DFT results

With RPBE at r2SCAN's lattice, we obtain for Zr on In's site next to interstitial O in bixbyite In2O3 (Ia-3) (charge -1, C1 symmetry) an O–Zr bond length at the defect (80-site supercell, single k-point) of 2.013 Å.